Li2In3Ge3 (P-6m2)
functional: DFT-r2SCAN
crystal density: 5.19 g/cm^3
cohesive energy per atom: 2.96 eV atom⁻¹
density of states at the Fermi level: 0.24 per eV per atom

YAc3Be4O10 (P1)
functional: DFT-r2SCAN
crystal density: 7.56 g/cm^3
signed distance to the hull of all other phases (positive above): 43 meV atom⁻¹
cohesive energy per atom: 6.56 eV atom⁻¹

Ag2SrGeS4 (I-42m)
functional: DFT-r2SCAN
crystal density: 4.64 g/cm^3
cohesive energy per atom: 3.78 eV atom⁻¹
experiment: density = 4.688 g/cm³ (tetragonal, calculated from X-ray cell)

PtSeS (R3m)
functional: r2SCAN+D4
crystal density: 7.96 g/cm^3
signed distance to the hull of all other phases (positive above): 20 meV atom⁻¹